Simulation summary

reaction 3 Al(N(CH3)2)3(g) + 2 NiCp(NO)(g) + 9/2 H2(g) → Ni2Al3(s) + 2 CpH(g) + 3 HN(CH3)2(g) + 6 CH3NCH2(g) + 2 NH3(g) + 2 H2O(g) by r²SCAN+rVV10//rev-vdW-DF2 (remark: this method missed its lab check, putting depositions too far uphill) -> electronic energy of reaction -0.29 eV, reaction Gibbs energy at 200 °C with all gaseous species at partial pressures of 1 bar -4.91 eV, reaction Gibbs energy at 300 °C with all gaseous species at partial pressures of 1 bar -5.92 eV, reaction Gibbs energy at 400 °C with all gaseous species at partial pressures of 1 bar -6.91 eV
vacancy on the Ga site near the interface of Al$_2$SiO$_5$ and GaN (0001), GaN side of interface 1, the Ga-face (0001) of GaN facing Al$_2$SiO$_5$, 0.8 Å in, 3 N and 1 O neighbours by HSE06 (remark: one site in one model; a metastable level; the defect moves or rebonds away from this site; includes a wider rearrangement of the stack; not converged with the cell's size; this method missed its lab check; includes rebonding) -> position of the vertical +2 → +1 level above the top of the valence band of GaN 3.29 eV, Franck-Condon relaxation energy in charge state +1 after the vertical transition from +2 2.06 eV, position of the vertical +1 → +2 level above the top of the valence band of GaN -0.10 eV, Franck-Condon relaxation energy in charge state +2 after the vertical transition from +1 1.33 eV, total mass-weighted displacement, +2/+1 17.6 amu^½ Å
amorphous In-Zn-O with In:Zn = 5:1, O atom (bonded to 3 In; 3.81 Å from the defect) at two interstitial H from a split H2 (charge 0; as one H on metal and a hydroxyl; the metals nearest to either H are In at 1.8 Å, Zn at 2.3 Å, Zn at 2.4 Å, In at 2.8 Å and In at 2.8 Å) by LAK on r²SCAN geometries (remark: such values missed their lab check; a learned potential made the glass) -> C_Q(¹⁷O) 5.03 MHz
the reaction 9 Ni2Al3(s) + Ni(PF3)4(g) → 4 AlF3(s) + 19 NiAl(s) + 4 AlP(s) by rev-vdW-DF2 (remark: this method missed its lab check, putting depositions too far uphill) -> electronic energy of reaction -21.88 eV, reaction Gibbs energy at 200 °C with all gaseous species at partial pressures of 1 bar -20.61 eV, reaction Gibbs energy at 300 °C with all gaseous species at partial pressures of 1 bar -20.35 eV, reaction Gibbs energy at 400 °C with all gaseous species at partial pressures of 1 bar -20.09 eV
TaC (space group Fm-3m, no. 225), Be atom occupying a Ta lattice site (Be$_{\mathrm{Ta}}$) by r2SCAN (remark: not checked against measurements) -> Be impurity formation energy, referenced to bulk Be and bulk Ta 2.70 eV
otherwise H-covered 4H-SiC(0001) with bilayer steps, reaction H(g) + NH2* → NH* + H2(g) (abstraction by a radical) at a surface C atom at a step's edge, a neighbouring C bears H, 2.62 nm² cell by r²SCAN+rVV10 (remark: not checked against measurements) -> adsorption energy of the reactant before it reacts (negative values mean binding) -0.15 eV, reaction energy from separated reactants to adsorbed products, before desorption -0.74 eV, energy needed to release the adsorbed product into the gas phase 0.06 eV
decomposition of surface-bound SiH$_3$CH$_3$ to surface-bound SiH$_2$CH$_3$ and H on Si-terminated PtSi(011) (b < a < c) bearing an F precoverage of 5.1 per nm², slab area 1.58 × 10⁻¹⁴ cm² per cell by r²SCAN+rVV10//rev-vdW-DF2 (remark: the same calculation in rev-vdW-DF2 missed its lab check on clean surfaces' barriers; any barrier to entering the layer is left out) -> E$_{TS}$ relative to the gas-phase reactant -0.09 eV
GaAs (space group F-43m), As vacancy at the As core of the perfect 60° dislocation, Burgers vector 1/2⟨110⟩, line along ⟨110⟩, glide plane (111), core structure: glide set, with a 5/7 ring and a single period, one defect per 16.0 Å of line by r2SCAN (remark: not checked against measurements; includes the potential of a charged line, which depends on the cell) -> ε(+1/0) − E$_{VBM}$,bulk at the core 0.31 eV, ε(0/-1) − E$_{VBM}$,bulk at the core 0.41 eV
amorphous In-Ga-Zn-O (In:Ga:Zn = 3:1:1), In atom (bonded to 5 O; 3.64 Å from the defect) at an O vacancy with one H 3.6 Å away (charge -1; as H on metal; the missing O was bonded to 2 In and 1 Zn; the metals nearest to the vacant site are In at 1.6 Å, In at 2.1 Å, In at 2.2 Å, Zn at 2.6 Å and Zn at 3.1 Å) by r2SCAN (remark: not checked against measurements; a learned potential made the glass; it may ionize in a larger cell; metals trap two of the electrons, and in HSE06 such forms are almost never as stable as charge +1; without the cell's charged background, about 0.2 eV higher per unit of positive charge; with the core hole its sign may differ) -> ΔE$_B$(In 1s, initial state) with respect to the pristine-film In average -0.20 eV, In 1s binding energy shift without final-state effects, relative to the same atom in the absence of the defect -0.02 eV
amorphous Ga-Zn oxide (Ga:Zn = 2:1), O atom (bonded to 3 Ga and 1 Zn; 2.76 Å from the defect) at interstitial H (charge +1; as a hydroxyl; nearest metals Ga at 2.4 Å, Ga at 2.5 Å, Zn at 2.5 Å, Ga at 2.6 Å and Ga at 3.4 Å) by r2SCAN (remark: such values missed their lab check; a learned potential made the glass; includes a lasting rearrangement of the glass) -> C_Q(¹⁷O) -1.96 MHz, asymmetry parameter η of the electric field gradient tensor 0.27
gallium-doped ZrO$_2$, antipolar orthorhombic phase (Pbca), 6.25% of cation sites doped, 1.56% of oxygen sites vacant as compensation, polar-phase (001) in-plane lattice, ε$_∥$ = 0%, this phase in its lowest-energy epitaxial orientation, single quasirandom Zr$_{30}$Ga$_2$O$_{63}$ supercell by r²SCAN+rVV10 (remark: not checked against measurements) -> energy relative to the polar orthorhombic Pca2_1 film 5.2 meV per formula unit
amorphous Ga-Zn-O with Ga:Zn = 1:5, Zn atom (bonded to 4 O at 1.95 to 1.99 Å) (the higher in coupling of 2 such), non-defective cell, melt-quench realization 7 by LAK on r²SCAN geometries (remark: such values missed their lab check; a learned potential made the glass) -> zinc-67 quadrupolar coupling C_Q 14.3 MHz
subsurface interstitial O under the Si-terminated TaSi2(10-12) surface, the most weakly bound atom of an adsorbed layer of 9.8 O atoms/nm² (10 per cell), with the others left on the surface, most stable site 2.15 to 4.3 Å deep by rev-vdW-DF2 -> maximum displacement d$_{max}$ of any host atom in response to all O in the supercell 1.23 Å, O-induced host strain energy (supercell total for all O atoms) 5.81 eV
wurtzite AlN with carbon and oxygen impurities occupying 2.08% and 2.08% of the anion sublattice, respectively, stress-free conditions, Al$_{48}$CN$_{46}$O computational cell, 48 formula units reversing polarization by the lowest-barrier unconstrained path located by LDA (remark: not checked against measurements) -> switching barrier E$_b$ 81.0 meV per formula unit
Pd$_2$Al$_3$ (space group P-3m1, no. 164), free-standing 1.05 nm thick (11-20) film, 5-atomic-layer-thick film by PBEsol + non-self-consistent spin-orbit coupling on rescaled r²SCAN geometries -> electronic density of states at the Fermi energy, N(E$_F$) 0.330 states/(eV atom)
the first intermediate in the aqueous cleavage of the Ge-N bond of GeF3-NHGe(OH)3 (a cluster model of the oxidised surface of a nitride of Ge) by OH⁻, 3 further explicit waters, etchant at 1 mol/L, associative path; at this point: adduct by ωB97M-V/SMD//B3LYP-D4 -> Ge–N(leaving group) Wiberg bond index 0.86, IAO net charge q(Ge) of the central atom 1.83 e, partial charge on the leaving nitrogen from intrinsic atomic orbital analysis -1.10 e, Wiberg bond index of the newly formed Ge–O bond 0.46
amorphous In-Ga-Zn-O (In:Ga:Zn = 2:3:1), Ga atom (neighbours O at 1.81, 1.87 and 1.89 Å; H at 1.61 Å; nearest metal Zn at 3.01 Å; 1.61 Å from the defect) at an O vacancy holding one H (charge +1; as H on metal; the missing O was bonded to 2 In, 1 Ga and 1 Zn; nearest metals Ga at 2.1 Å, In at 2.2 Å, Zn at 2.3 Å, In at 2.9 Å and Ga at 3.5 Å) by LAK on r²SCAN geometries (remark: such values missed their lab check; a learned potential made the glass) -> ⁷¹Ga quadrupolar coupling constant C_Q 21.5 MHz, asymmetry parameter η of the electric field gradient tensor 0.60
HfO$_2$ (space group Pca2$_1$, no. 29), In atom occupying a Hf lattice site (In$_{\mathrm{Hf}}$), charge -2, spin 1/2, about C1 symmetry, nucleus: O with 3 Hf at 2.05 to 2.14 Å, 2.55 Å from the atom with the most spin by HSE06 (remark: this charge is never the stable one; the electron may be partly the host's own) -> ¹⁷O isotropic hyperfine coupling constant -67.2 MHz, electron–nuclear dipolar coupling constant T for ¹⁷O (A∥ = A$_{iso}$ + 2T) -3.88 MHz, C$_Q$(¹⁷O) -0.87 MHz, η$_Q$ 0.69, local spin population from Voronoi analysis 0.056 electrons, atomic s spin population ρ$_s$ (PAW sphere) 0.007 electrons
Ru (space group P6$_3$/mmc, no. 194), ordered alloy with W on 1 of 16 Ru sites, P-6m2 Ru$_{15}$W cell, zero net charge, [0001] tensile loading, transverse and shear stresses relaxed by r2SCAN -> transverse strain along [2-1-10] at 1% tensile strain -0.2 %, transverse strain along [2-1-10] at 2.5% tensile strain -0.5 %, transverse strain along [2-1-10] at 5% tensile strain -1.0 %, transverse strain along [2-1-10] at 7.5% tensile strain -1.4 %, transverse strain along [2-1-10] at 10% tensile strain -1.7 %, transverse strain along [2-1-10] at 11.2% tensile strain -1.9 %
amorphous In-Ga-Zn-O (In:Ga:Zn = 1:3:2), Zn atom (bonded to 5 O; 3.46 Å from the defect) at interstitial H (charge -1; as H on metal; nearest metals Ga at 1.6 Å, Zn at 2.3 Å, Zn at 2.4 Å, Ga at 2.7 Å and Zn at 3.1 Å) by r2SCAN (remark: such values missed their lab check; a learned potential made the glass; usually not the lowest form at this charge) -> zinc-67 quadrupolar coupling C_Q -18.7 MHz, asymmetry parameter η of the electric field gradient tensor 0.87
WSi$_2$ (space group I4/mmm, no. 139), H hopping between interstitial positions by RPBE on rescaled r²SCAN geometries (remark: not checked against measurements) -> activation energy for migration in the (001) plane neglecting zero-point energy 0.31 eV, ZPE-corrected (001) in-plane migration barrier (ZPE from r2SCAN) 0.32 eV
(OH + H)/Si(100)-(2×1) (one pair per dimer, all OH on one side of the row), C atom (in a molecule with no bond to the surface; bonded to H, O and C) of intact adsorbed benzaldehyde, adsorption density 0.85 nm⁻² by r²SCAN on r²SCAN+rVV10 geometries (remark: the surface is metastable, as it has a lower form; at best metastable, as a reacted form is lower) -> atoms-in-molecules (AIM) charge on C in the ground state 0.91 e
polar Pca2₁ phase of HfO$_2$ with 12.5 cat.% Y and compensating vacancies on 3.12% of O sites, (001) film, 0% biaxial strain, one Hf$_{28}$Y$_4$O$_{62}$ SQS, lowest-barrier unconstrained switching path found, 32 f.u. by r2SCAN (remark: not checked against measurements; its saddle is one of uniform reversal) -> switching barrier E$_b$ 37.8 meV per formula unit
bixbyite Sc$_2$O$_3$, S in an interstitial position (S$_{\mathrm{i}}$), most stable configuration on the diffusion path by PBEsol (remark: a rival form or path lies close; not checked against measurements) -> relaxation volume in charge state +2 with the Fermi level at the valence band maximum 15.5 Å^3, trace of the relaxation volume tensor for q = +2, E$_F$ at the CBM 17.4 Å^3
α-quartz SiO2 (space group P3221), Cd on Si's site, charge +1, spin 3/2, about C1 symmetry, nucleus: Cd with 5 O at 2.02 to 2.49 Å, part of the defect, 3.08 Å from the atom with the most spin by HSE06 (remark: a lower, rearranged state exists; the isotropic part lacks core polarization) -> isotropic part of the hyperfine interaction with cadmium-111 44.4 MHz, anisotropic ¹¹¹Cd hyperfine coupling constant b (A∥ = a + 2b) 1.66 MHz
HfO$_2$(-111) (monoclinic, fluorinated surface, 18.3 F/nm²), reaction Hf(hfac)3* + F* → Hf vacancy + HfF(hfac)3(g) at a top Hf atom (originally bonded to 6 F; already out on the surface, 6.3 Å from its lattice site), with surface reconstruction, 1.31 nm² surface cell by HSE06-D3(BJ)//r²SCAN+rVV10 (remark: not checked against measurements; crowded by its periodic images; the surface has many rebuilt forms, and lower ones may exist; the surface is metastable, as it has a lower form) -> etch product desorption energy 2.58 eV
gas-phase dissociative electron attachment e⁻ + ZnMe2(NHMe2) → ZnMe(NHMe2) + CH3⁻ by CCSD(T)//ωB97X-D3(BJ) (remark: not checked against measurements) -> E$_{th}$ (thermochemical, 0 K) 3.17 eV
SnO$_2$ (space group P4$_2$/mnm, no. 136), rutile-type structure, shear on (110) along [001], other stresses relaxed by r2SCAN -> shear-induced dilatation at 1.4% shear strain 0.0 %, shear-induced dilatation at 3.5% shear strain 0.0 %, shear-induced dilatation at 7% shear strain 0.2 %, shear-induced dilatation at 10.5% shear strain 0.4 %, shear-induced dilatation at 14% shear strain 0.6 %, shear-induced dilatation at 17.5% shear strain 1.0 %
acac dissociation from adsorbed Ir(acac)(CO)$_2$ into Ir(CO)$_2$* + acac* on Zn-precovered Ir(111) (15.5 Zn/nm²), 1.61 nm² cell, acac: acetylacetonate by RPBE//rev-vdW-DF2 (remark: DFT didn't follow the whole path; the reactant is unbound in this method, so this means little) -> energy barrier for the surface reaction from the adsorbed initial state 1.62 eV
MoO2(acac)2 adsorbed on Mo(321), acac: acetylacetonate by detailed balance with unit sticking on optB88-vdW//rev-vdW-DF2 (remark: the same calculation in rev-vdW-DF2 missed its lab check on binding energies; some starts fell apart, so it may be short-lived) -> log10 k$_{des}$(200 °C) in s⁻¹ -53.3, log10 k$_{des}$(300 °C) in s⁻¹ -40.2, log10 k$_{des}$(400 °C) in s⁻¹ -31.0
reaction TiCpCl3* → TiCl3* + (Cp)* on Si-terminated C54-TiSi2(111) precovered with 8.8 Si per nm², slab area 1.36 × 10⁻¹⁴ cm² per cell by harmonic transition-state theory on r²SCAN+rVV10//rev-vdW-DF2 (remark: the same calculation in rev-vdW-DF2 missed its lab check on clean surfaces' barriers; may be too fast, as any rise to the separated fragments isn't counted) -> lg(k$_{fwd}$/s⁻¹) at 200 °C -3.6, lg(k$_{fwd}$/s⁻¹) at 300 °C -0.8, lg(k$_{fwd}$/s⁻¹) at 400 °C 1.1, log10 of the reactive uptake coefficient per gas-surface collision at T = 300 °C -13.3
hydroxylated monoclinic ZrO2(001), with 7.5 bridging OH per nm², reaction O-Zr(C5H5)(NMe2)2* + H2O → O-Zr(C5H5)(NMe2)(OH)* + HNMe2 (co-reactant's ligand exchange; following O-H* + ZrCp(NMe2)3 → O-Zr(C5H5)(NMe2)2* + HNMe2; the grafted Zr is bonded to two O and one OH of the surface), 1.07 nm² cell by transition-state theory on HSE06-D3(BJ)//r²SCAN+rVV10 (remark: r2SCAN+rVV10 missed its lab check on barriers; a higher saddle may lie on the way; the barrier may be largely the molecule's release from another site) -> log10 of the first-order rate constant in s⁻¹ for barrier crossing from the adsorbed state at 300 °C 5.4, log10 of the first-order rate constant in s⁻¹ for barrier crossing from the adsorbed state at 400 °C 6.5